Crystal & Space group & Case & Functional & Remark & Result \\
\hline
monoclinic niobium phosphide (NbP2) & C2/m, No. 12 & (100)-oriented surface, 7.7 Å thick film & r2SCAN & - & surface energy γ 2.27 J m⁻² \\
rhombohedral BiFeO3 & - & La replacing Fe (LaFe), substitution level 1/6 & vdW-DF2 & doubtful: it includes the strain energy of another functional's geometry & energy of substitution -3.95 eV \\
tetragonal niobium phosphide (NbP) & I41md, No. 109 & (110)-oriented surface, 7.0 Å thick film & revPBE & - & E_vac − EF 3.81 eV \\
monoclinic zirconium molybdenum carbide (Zr3MoC4) & C2/m, No. 12 & (010)-oriented surface, 4.9 Å thick film & PBEsol & - & surface energy γ 3.25 J m⁻² \\
triclinic tantalum niobium oxide (TaNbO5) & P1, No. 1 & Ti replacing Ta (TiTa) (site 3 of 3), substitution level 1/6 & PBEsol & - & total spin moment ms of the cell 0.992 μ_B; largest on-site spin moment 0.080 μ_B \\
monoclinic Al3AsGa2InP5 & Cm, No. 8 & - & PBEsol & - & formation energy -0.42 eV/atom \\
rhombohedral AgF2H & R-3m, No. 166 & - & PBEsol & - & formation energy -1.27 eV/atom \\
aluminum nitride (AlN) & - & freestanding sheet & HSE06 & - & calculated bandgap energy 4.06 eV \\
marcasite-type FeP2 & Pnnm & (010) surface, 16.9 Å film & PW91 & doubtful & valence band maximum below the vacuum level 5.28 eV \\
Sr3Sn2O7 & Cmcm & - & HSE06 & - & calculated maximum bandgap in the neighbourhood of the Fermi energy 4.041 eV; calculated energy of the lowest unoccupied state relative to the highest occupied state 4.041 eV \\
Rh2O3 & R-3c & neutral O vacancy, 40-atom cell & PBE & - & mean radial shift ⟨Δr⟩ of the defect's first neighbours (negative if inward) -0.081 Å; maximum host-atom displacement 0.112 Å \\
LiNbO2 & P63/mmc & (11-20) surface, 7.2 Å film & HSE06 & - & electron affinity χ 2.26 eV \\